Compound  Space group  Case  Method  Remark  Result
Fe2Ni  #164  -2% biaxial strain in the (11-20) plane  EAM (force field)  -  energy relative to the unstrained cell 10.75 meV/atom; mean in-plane stress, positive in tension -8.177 GPa
Cr3FeCo4  I4/mmm  -  r2SCAN meta-GGA  doubtful: the cell isn't fully relaxed  net moment 0.53 μB/atom
Zr3NbMg2C2  P3m1  -  HSE06 hybrid DFT  -  density of states within about 0.2 eV of the Fermi level 0.572 states/eV per atom; shear modulus (Hill average) 51.41 GPa; Young's modulus (Hill average) 132.3 GPa; elastic constant C11 239.0 GPa; elastic constant C12 75.17 GPa; elastic constant C13 33.87 GPa
Fe3GeO4  #121  -  r2SCAN meta-GGA  not the ground state  volume 12.8 Å³/atom
C8H6Te2  #14  at 1 GPa  r²SCAN+D3(BJ)  -  calculated smallest direct gap 1.893 eV
Pb3S2Te  P-3m1  P-3m1 order with 33% unlike pairs  HSE06 hybrid DFT  -  volume 29.0 Å³/atom
Ga4GeSb2Te  Cm  -  WC  doubtful: it includes the strain energy of another functional's geometry  energy relative to the I-42m order 25.52 meV/atom
Sr2MgPd4Sb3  P-4m2  -  AM05  -  density of states within about 0.2 eV of the Fermi level 0.411 states/eV per atom
Na2LiMoO3F3  R3  -  HSE06 hybrid DFT  -  calculated band gap 5.61 eV
POCl3  Pmn21  at 4.5 GPa  rev-vdW-DF2  -  median energy of the optical transitions 9.517 eV
Pb3HgS2Se2  #160  -  HSE06 hybrid DFT  -  calculated band gap 1.24 eV
CdMgSeTe  Pmn21  -  r2SCAN meta-GGA  -  energy of formation -0.97 eV/atom